An ordered monolayer of the carboxylic acid C13H26O2 (R-COOH → RCOO* + H*, R = dodecyl, H* on a surface anion) on clean GaN(10-10) surface (2.43 molecules/nm², 2 per cell) was studied in rev-vdW-DF2 (remark: this kind of calculation missed its lab check), where its monolayer thickness (from the uncoated surface's top atom to the molecules', not counting H) equals 8.6 Å. Within DFT-r2SCAN, an O atom (neighbours Ga at 1.84 Å (which has 4 O), Ga at 1.89 Å (4 O), Zn at 2.01 Å (5 O)) in non-crystalline In–Ga–Zn oxide with [In]:[Ga]:[Zn] = 1:3:6 (sample 5, generated by quenching, no defect introduced) (remark: not checked against measurements; a learned potential made the glass) is found to have an initial-state O 1s binding-energy shift (relative to its element's mean in the defect-free film) of 0.18 eV. F-43m AlSb with [Te_Sb] = 1.1×10²¹ cm⁻³ (6.25% of Sb sites) (periodic impurity array (q = 0), undoped r2SCAN+rVV10 latt. params., w/o SOC) was studied in TASK on r2SCAN geometries (remark: not checked against measurements; the sampled k-points may miss some valleys), where its Fermi level above the conduction band edge equals 0.297 eV. Within DFT-r2SCAN, Cl solute at the (20-21)[1-210] STGB in hcp Ru (sitting substitutionally on Ru positions, solute excess counted as 4.18 solute atoms per nm²) (remark: the solute changed the boundary's structure) is found to have a shortest Cl-Ru distance of 2.32 Å, a shortest Cl-Cl distance of 2.70 Å, a Bader charge of the Cl solute of -0.53 e and an expansion normal to the boundary, relative to the clean one of -0.01 Å. Within DFT-r2SCAN, the As_B-H_i associate in c-BAs (charge -1, C3v symmetry, atom: the defect's H, with 1 As as neighbours) is found to have a single-atom (Einstein) wavenumber (stiffest axis, with all other atoms held) of 1848 cm-1, a single-atom (Einstein) wavenumber (middle axis, with all other atoms held) of 974 cm-1 and a single-atom (Einstein) wavenumber (softest axis, with all other atoms held) of 974 cm-1. V_O near the orthorhombic HfO2(100)/amorphous SiO2 interface (3.0 Å into the orthorhombic HfO2 from interface 1, total charge 0, reaction: among the atoms of the O vacancy + H2, a step that breaks Hf-H and forms Hf-H and Hf-H) was studied in DFT-HSE06 (remark: one path at one site in one model; a more direct path may be much lower; the start was held apart, and is no minimum; a doubtful saddle; no saddle lies above both ends; not checked against measurements), where its forward barrier equals 0.00 eV. the reaction SiH3N(CH3)2* → N(CH3)2* + SiH3* on Ni/Si-terminated NiSi(111) precovered with 6.9 Cl per nm² (1.16 nm² cell) was studied in harmonic transition-state theory on RPBE//rev-vdW-DF2 (remark: the layer rearranges into a higher form than its reference, and a lower one may exist; only an estimate, as no saddle converged; may be too fast, as any rise to the separated fragments isn't counted; the reactant is unbound in this method, so this means little), where its log10 of the forward rate constant in s⁻¹ (200 °C) equals -11.4, its log10 of the forward rate constant in s⁻¹ (300 °C) equals -7.5 and its log10 of the forward rate constant in s⁻¹ (400 °C) equals -4.8. Vacancy-mediated migration of Cd in tetragonal AlTiN2 (I41/amd, no. 141) (atomically ordered alloy, impurity substituting for nitrogen and paired with a vacant nitrogen site) was studied in optB86b-vdW on r2SCAN geometries (remark: the same calculation in r2SCAN missed its lab check; diffusion in real samples may be far faster), where its activation energy of diffusion with equilibrium vacancies (against N2) equals 6.23 eV.